Calculated properties

formula	symmetry	functional	remark	result
Ta6NbW5	Immm	r²SCAN	metallic, and in good metals electrons carry most of the heat	bulk over shear modulus 3.74; longitudinal sound speed 4.40 km/s; transverse sound speed 1.95 km/s; mean sound speed 2.21 km/s; Debye temperature 255 K; minimum lattice thermal conductivity 0.70 W/(m K)
orthorhombic Na2NiPdF8	No. 65	r2SCAN+U	-	net magnetic moment 0.17 μB/atom
trigonal CsTlGa2I8	No. 147	r2SCAN+rVV10	-	calculated least direct gap with spin-orbit coupling 2.64 eV
CaZr4N6	Cmcm	r²SCAN	-	gap slope with pressure -12.3 meV/GPa; calculated gap slope with log volume 2.26 eV; calculated least direct gap slope with log volume 2.42 eV; hydrostatic bulk modulus 183 GPa
YPd15Sn4	P4/mmm	r²SCAN	-	nearest neighbours (Pd–Sn) 2.81 Å; nearest neighbours (Y–Pd) 2.85 Å
Mg4RhIrSi2	P-6m2	r²SCAN	-	states at the Fermi level 0.18 per eV per atom
tetragonal Cs2CaAt2Cl2	No. 139	r2SCAN+rVV10	-	electron density of states mass 0.30 m_e; effective density of conduction states at 300 K 4.2e+18 per cm³; distance to the next conduction band 0.10 eV; hole mass 1.9 m_e; hole density of states mass 3.3 m_e; effective density of valence states at 300 K 1.5e+20 per cm³
LaSc2S3	P-3m1	r²SCAN	-	states at the Fermi level 0.55 per eV per atom
Ca3AgAl3Ge2	P-62m	r²SCAN	-	electrons per atom (filled shells, Ag 4d) 9.7; band centre from the Fermi level (filled shells, Ag 4d) -5.77 eV; electrons per atom (filled shells, Al 3p) 2.5; band centre from the Fermi level (filled shells, Al 3p) -3.13 eV; electrons per atom (filled shells, Ge 4s) 1.5; band centre from the Fermi level (filled shells, Ge 4s) -8.61 eV
triclinic C11H13N3O9Zn	No. 2	r2SCAN+rVV10	-	shear modulus 9.4 GPa; Young's modulus 24.7 GPa; Poisson ratio 0.32; density 1.89 g/cm³; hydrostatic bulk modulus 16.0 GPa; universal anisotropy index 5.4
L21 Fe2ZrSi	-	r²SCAN	-	shear modulus 126 GPa; Young's modulus 318 GPa; Poisson ratio 0.26; density 7.51 g/cm³; hydrostatic bulk modulus 219 GPa; universal anisotropy index 0.08
MgAuZn2	I-4m2	r²SCAN	-	states at the Fermi level per eV per atom of its element (Au 5d) 0.047; states at the Fermi level per eV per atom of its element (Zn 3d) 0.005